{"compound": "Sc₂AlN₃", "space_group": "No. 71", "method": "GGA-PBE", "a-axis lattice constant [angstrom]": 3.085, "b lattice parameter [angstrom]": 4.466, "lattice parameter c [angstrom]": 9.237, "crystallographic density D_x [g cm⁻³]": 4.147, "mean nearest-neighbour distance [angstrom]": 2.141, "shortest Sc–X distance (X in the first shell) [angstrom]": 2.176}
{"compound": "WNbTe4", "space_group": "P-6m2", "system": "at 4 GPa", "method": "rev-vdW-DF2", "a-axis lattice constant [angstrom]": 3.536, "lattice parameter c [angstrom]": 13.33, "crystallographic density D_x [g cm⁻³]": 9.055, "mean nearest-neighbour distance [angstrom]": 2.746, "average Nb-site bond length (6 nearest neighbors) [angstrom]": 2.766}
{"compound": "BaIn2Al2", "space_group": "Imm2", "system": "+1.2% biaxial strain in the (001) plane", "method": "GGA-PBEsol", "a-axis lattice constant [angstrom]": 4.781, "b lattice parameter [angstrom]": 4.793, "lattice parameter c [angstrom]": 11.45, "crystallographic density D_x [g cm⁻³]": 5.328, "mean nearest-neighbour distance [angstrom]": 2.918, "shortest Al–X distance (X in the first shell) [angstrom]": 2.705}
{"compound": "hcp cobalt metal", "space_group": "No. 194", "system": "at p = 15 GPa", "method": "GGA-PBEsol", "a-axis lattice constant [angstrom]": 2.413, "lattice parameter c [angstrom]": 3.898, "crystallographic density D_x [g cm⁻³]": 9.958, "mean nearest-neighbour distance [angstrom]": 2.396, "shortest Co–X distance (X in the first shell) [angstrom]": 2.396, "distance from Co to its farthest first-shell neighbor [angstrom]": 2.413, "lab value": "Co (hcp, P63/mmc) at ambient pressure: a = 2.507, c = 4.069 Å (298 K); Co (hexagonal, P63/mmc) at ambient pressure: density 8.83 g/cm³"}
{"compound": "Sb₂SSeI₂", "space_group": "No. 31", "system": "[010] axis strained uniaxially by +2.4%", "method": "PBE+D3(BJ)", "a-axis lattice constant [angstrom]": 4.074, "b lattice parameter [angstrom]": 8.755, "lattice parameter c [angstrom]": 10.19, "crystallographic density D_x [g cm⁻³]": 5.561, "mean nearest-neighbour distance [angstrom]": 2.761, "shortest S–X distance (X in the first shell) [angstrom]": 2.505}
{"compound": "PtHfS₄", "space_group": "No. 10", "method": "PBE+D3(BJ)", "a-axis lattice constant [angstrom]": 5.635, "b lattice parameter [angstrom]": 3.595, "lattice parameter c [angstrom]": 5.881, "crystallographic density D_x [g cm⁻³]": 6.999, "mean nearest-neighbour distance [angstrom]": 2.445, "lattice parameter β (conventional cell) [deg]": 92.22}
{"compound": "LuScO₃", "space_group": "No. 156", "system": "(0001) in-plane biaxial strain of +0.8%", "method": "GGA-PBEsol", "a-axis lattice constant [angstrom]": 3.481, "lattice parameter c [angstrom]": 5.539, "crystallographic density D_x [g cm⁻³]": 7.656, "mean nearest-neighbour distance [angstrom]": 2.143, "shortest O–X distance (X in the first shell) [angstrom]": 2.057, "distance from O to its farthest first-shell neighbor [angstrom]": 2.826}
{"compound": "GaIn₄Sb₅", "space_group": "No. 160", "system": "[112̄0] axis strained uniaxially by -1%", "method": "GGA-PBE", "a-axis lattice constant [angstrom]": 4.637, "lattice parameter c [angstrom]": 56.88, "crystallographic density D_x [g cm⁻³]": 5.389, "mean nearest-neighbour distance [angstrom]": 2.811, "shortest Ga–X distance (X in the first shell) [angstrom]": 2.702, "distance from Ga to its farthest first-shell neighbor [angstrom]": 2.794}